1. HfMoO4(TeO3) [P21/c], no spin: DFT-r2SCAN volume 15.2 Å³/atom
2. V2KF6 [#123]: DFT-PBEsol volume 14.0 Å³/atom